First-principles data

rhombohedral indium scandium oxide (InScO3) (R3c) | SCAN | CBM effective mass: 0.39 m_e
rhombohedral TiWCP (R3m) | PET-MAD-S 1.6 (machine-learned potential) (remark: without LO-TO splitting) | top zone-centre optical mode: 629 cm-1